First-principles data

r2SCAN+rVV10 run on amorphous phase of Nb₂O₅, reaction Nb-O + HBr → Nb-Br + H-O of one molecule with one Nb-O bond, local environment of one typical 1.94 Å bond before the molecule approaches: 7 O around the attacked Nb, 2 Nb around the departing O, with a 166° bond angle at the latter (remark: a learned potential made the glass) finished: Bader charge on the attacked Nb atom = 2.83 e, Bader charge on the leaving O atom = -1.12 e